At the DFT-HSE06 level, a Ga vacancy near the interface of Al2O3 on GaN(0001) (6.1 Å into the GaN from interface 1 (Ga-face (0001) GaN against Al<sub>2</sub>O<sub>3</sub>), site bonded to 4 N) (remark: one site in one model; a metastable level; a broken-symmetry spin state; this method missed its lab check) shows an ε(+1/0) − E<sub>VBM</sub>, GaN of 0.72 eV, an E<sub>CBM</sub>(GaN) − ε(+1/0) of 2.49 eV, a (+1/0) charge transition level above the a-Al<sub>2</sub>O<sub>3</sub> VBM of 1.09 eV and a (+1/0) charge transition level below the CBM of amorphous Al<sub>2</sub>O<sub>3</sub> of 4.34 eV.
At the TASK level, V_O near the SiO<sub>2</sub>/GaN interface on the polar faces of GaN (GaN(000-1)/a-SiO<sub>2</sub>, N face, interface 2, 5.9 Å into a-SiO<sub>2</sub>, site coordinated by 2 Si) (remark: one site in one model; includes a wider rearrangement of the stack; not converged with the cell's size; the same calculation in HSE06 missed its lab check) shows an ε(+2/0) − E<sub>VBM</sub>, GaN of 2.22 eV.
According to DFT-r2SCAN, a Si dangling bond (backed by three N) with P in place of the Si near the interface of Si3N4 on the polar faces of GaN (1.0 Å deep in a-Si<sub>3</sub>N<sub>4</sub> on N-face GaN (000-1), interface 2) (remark: one site in one model; a metastable level in HSE06; the glass itself may hold the carrier; the same calculation in HSE06 missed its lab check) has an ε(+1/0) − E<sub>VBM</sub>, GaN of 0.89 eV.